Computed values

| crystal | system | method | remark | result |
|---|---|---|---|---|
| gaseous Sn(MeCp)2 | name: bis(methylcyclopentadienyl)tin | binary-encounter-Bethe (BEB) theory on Hartree-Fock orbitals with an ωB97M-V threshold | not checked against measurements | electron-impact TICS at 8 eV 0.161 Å²; electron-impact TICS at 10 eV 1.80 Å²; electron-impact TICS at 12 eV 4.00 Å²; electron-impact TICS at 15 eV 7.12 Å²; electron-impact TICS at 20 eV 13.6 Å²; electron-impact TICS at 30 eV 23.1 Å² |
| gaseous In(tBu)2 | name: bis(tert-butyl)indium | binary-encounter-Bethe (BEB) theory on G0W0 levels//ωB97X-D3(BJ) | not checked against measurements | electron-impact TICS at 8 eV 0.410 Å²; electron-impact TICS at 10 eV 1.28 Å²; electron-impact TICS at 12 eV 2.30 Å²; electron-impact TICS at 15 eV 5.33 Å²; electron-impact TICS at 20 eV 11.9 Å²; electron-impact TICS at 30 eV 21.1 Å² |
| gaseous SiCl(NMe2)2 | name: chlorobis(dimethylamido)silicon | binary-encounter-Bethe (BEB) theory on G0W0 levels//ωB97X-D3(BJ) | not checked against measurements | electron-impact TICS at 8 eV 0.0585 Å²; electron-impact TICS at 10 eV 0.577 Å²; electron-impact TICS at 12 eV 1.49 Å²; electron-impact TICS at 15 eV 3.88 Å²; electron-impact TICS at 20 eV 9.22 Å²; electron-impact TICS at 30 eV 16.8 Å² |
| gaseous Ru(EtCp) | name: (ethylcyclopentadienyl)ruthenium | binary-encounter-Bethe (BEB) theory on G0W0 levels//ωB97X-D3(BJ) | not checked against measurements | electron-impact TICS at 8 eV 1.13 Å²; electron-impact TICS at 10 eV 2.85 Å²; electron-impact TICS at 12 eV 4.70 Å²; electron-impact TICS at 15 eV 8.15 Å²; electron-impact TICS at 20 eV 13.8 Å²; electron-impact TICS at 30 eV 21.4 Å² |
| gaseous Fe(CO)3(NH3) | name: amminetricarbonyliron | binary-encounter-Bethe (BEB) theory on G0W0 levels//ωB97X-D3(BJ) | not checked against measurements | electron-impact TICS at 8 eV 0.223 Å²; electron-impact TICS at 10 eV 0.897 Å²; electron-impact TICS at 12 eV 1.54 Å²; electron-impact TICS at 15 eV 2.53 Å²; electron-impact TICS at 20 eV 5.59 Å²; electron-impact TICS at 30 eV 10.6 Å² |
| gaseous SnH2(NH3) | name: amminedihydridotin | binary-encounter-Bethe (BEB) theory on G0W0 levels//ωB97X-D3(BJ) | not checked against measurements | electron-impact TICS at 8 eV 0.117 Å²; electron-impact TICS at 10 eV 0.997 Å²; electron-impact TICS at 12 eV 2.17 Å²; electron-impact TICS at 15 eV 3.76 Å²; electron-impact TICS at 20 eV 5.87 Å²; electron-impact TICS at 30 eV 8.29 Å² |
| gaseous TaH3 | name: tantalum trihydride | binary-encounter-Bethe (BEB) theory on Hartree-Fock orbitals with an ωB97M-V threshold | not checked against measurements | electron-impact TICS at 8 eV 0.00555 Å²; electron-impact TICS at 10 eV 0.272 Å²; electron-impact TICS at 12 eV 0.722 Å²; electron-impact TICS at 15 eV 2.05 Å² |
| gaseous Mo(vtms)(CO)5 | name: pentacarbonyl(vinyltrimethylsilane)molybdenum | binary-encounter-Bethe (BEB) theory on G0W0 levels//ωB97X-D3(BJ) | not checked against measurements | electron-impact TICS at 8 eV 0.0588 Å²; electron-impact TICS at 10 eV 1.15 Å²; electron-impact TICS at 12 eV 2.60 Å²; electron-impact TICS at 15 eV 5.71 Å²; electron-impact TICS at 20 eV 13.9 Å²; electron-impact TICS at 30 eV 26.4 Å² |
| gaseous AsEt2 | name: diethylarsenic | binary-encounter-Bethe (BEB) theory on G0W0 levels//ωB97X-D3(BJ) | not checked against measurements | electron-impact TICS at 8 eV 0.00985 Å²; electron-impact TICS at 10 eV 0.470 Å²; electron-impact TICS at 12 eV 1.35 Å²; electron-impact TICS at 15 eV 3.23 Å²; electron-impact TICS at 20 eV 7.14 Å²; electron-impact TICS at 30 eV 12.5 Å² |
| gaseous Ir(hfac)(C2H4)2 | name: bis(ethylene)(hexafluoroacetylacetonato)iridium | binary-encounter-Bethe (BEB) theory on G0W0 levels//ωB97X-D3(BJ) | not checked against measurements | electron-impact TICS at 8 eV 0.0200 Å²; electron-impact TICS at 10 eV 0.708 Å²; electron-impact TICS at 12 eV 2.12 Å²; electron-impact TICS at 15 eV 4.94 Å²; electron-impact TICS at 20 eV 11.3 Å²; electron-impact TICS at 30 eV 22.2 Å² |
| gaseous SiMe2(tBu) | name: (tert-butyl)dimethylsilicon | binary-encounter-Bethe (BEB) theory on G0W0 levels//ωB97X-D3(BJ) | not checked against measurements | electron-impact TICS at 8 eV 0.108 Å²; electron-impact TICS at 10 eV 0.501 Å²; electron-impact TICS at 12 eV 1.25 Å²; electron-impact TICS at 15 eV 3.47 Å²; electron-impact TICS at 20 eV 8.79 Å²; electron-impact TICS at 30 eV 16.1 Å² |
| gaseous Hf(SiMe3)(OMe)3 | name: trimethoxo(trimethylsilyl)hafnium | binary-encounter-Bethe (BEB) theory on G0W0 levels//ωB97X-D3(BJ) | not checked against measurements | electron-impact TICS at 8 eV 0.0533 Å²; electron-impact TICS at 10 eV 0.653 Å²; electron-impact TICS at 12 eV 2.26 Å²; electron-impact TICS at 15 eV 5.79 Å²; electron-impact TICS at 20 eV 13.4 Å²; electron-impact TICS at 30 eV 23.9 Å² |
| gaseous GaHMe | name: hydrido(methyl)gallium | binary-encounter-Bethe (BEB) theory on G0W0 levels//ωB97X-D3(BJ) | not checked against measurements | electron-impact TICS at 8 eV 0.0767 Å²; electron-impact TICS at 10 eV 0.403 Å²; electron-impact TICS at 12 eV 0.872 Å²; electron-impact TICS at 15 eV 1.71 Å²; electron-impact TICS at 20 eV 3.43 Å²; electron-impact TICS at 30 eV 5.56 Å² |